HSE06 predicts that Ba_{Sr} in SrCaN4 (C2) (1 of 4 replaced) has a substitution energy of 0.04 eV.

PBEsol predicts that Sb_{Sn} (next to 6 S) in Sn3PtS7Se (Cm) (1 of 6 replaced) has a substitution energy of 1.07 eV.

r2SCAN predicts that Ga_{Si} in Ge3SiC4 (Pm) (1 of 4 replaced) has a substitution energy of -0.20 eV.

r2SCAN predicts that Si_{Sn} in ZrPt6Sn (P4/mmm) (1 of 4 replaced) has a substitution energy of 0.46 eV.